Computed values

near-interface V_O, SiO₂ on the polar faces of GaN, SiO₂/GaN interface #2 (N-polar, (0001̄)), 1.4 Å on the amorphous SiO₂ side, bonded to 2 Si
functional: r2SCAN meta-GGA
remark: one site in one model; a metastable level in HSE06; the same calculation in HSE06 missed its lab check
(+1/0) charge transition level above the VBM of GaN: 0.72 eV

near-interfacial nitrogen vacancy in the Al₂O₃/GaN(0001) system, depth 6.1 Å in GaN, interface 2 = N-polar (0001̄) GaN meeting Al₂O₃, 4 Ga nearest neighbours
functional: TASK
remark: one site in one model; one charge is only metastable; the same calculation in HSE06 missed its lab check
(+2/+1) charge transition level above the VBM of GaN: -0.09 eV

interstitial H near the interface of pseudomorphic Al0.25Ga0.75N on GaN(0001), 5.3 Å into the GaN from interface 1, the Ga face, (0001), of GaN against Al0.25Ga0.75N, bonded to 1 N at charge +1, bonded to 3 Ga at charge -1
functional: TASK
remark: one site in one model; one charge is only metastable; the same calculation in HSE06 missed its lab check
(+1/0) charge transition level above the VBM of GaN: 3.41 eV

interstitial H near the interface of Si₃N₄ on the polar faces of GaN, 5.4 Å into the GaN from interface 2, the N face, (000-1), of GaN against Si3N4, bonded to 1 Ga + 1 N at charge +1, bonded to 3 Ga at charge -1
functional: TASK
remark: one site in one model; a metastable level in HSE06; the H stays a proton, with its electrons on the stack's own atoms; the same calculation in HSE06 missed its lab check
(0/-1) charge transition level above the VBM of GaN: 1.38 eV

three-Ga-backed N dangling-bond trap near the Al₂SiO₅-on-GaN(0001) interface, 1.2 Å inside GaN from interface 2, Al₂SiO₅/GaN on the (0001̄) N face
functional: HSE06 hybrid DFT
remark: one site in one model; this method failed its lab check on Si and SiC
(+1/0) charge transition level above the VBM of GaN: 0.81 eV
(0/-1) charge transition level above the VBM of GaN: 1.65 eV